DFT results

compound  symmetry  functional  remark  result
PbSn2Se3  Immm, no. 71  DFT-r2SCAN  -  volume 28 Å³/atom
ordered Mg0.5Cd0.5CoO2  R3m, no. 160  SevenNet-l3i5 (machine-learned potential)  not the ground state  shear modulus (Hill average) 27.42 GPa; Young's modulus (Hill average) 76.14 GPa; elastic constant C11 153.4 GPa; elastic constant C12 83.14 GPa; elastic constant C13 87.55 GPa; elastic constant C33 214.7 GPa